First-principles data

Crystal & Symmetry & Case & Functional & Result & expt. \\
\hline
Ge9 Sn1 & Imm2 & under 4 GPa pressure & PBE+D3 & average volume per atom 24 Å^3/atom & - \\
14H-silicon carbide & P3m1 & under biaxial strain of -1.2% in the (0001) plane & GFN1-xTB (tight binding) & effective mass of electrons 0.64 mₑ & unstrained SiC (α, wurtzite, P63mc): electron mass 0.6 m_e \\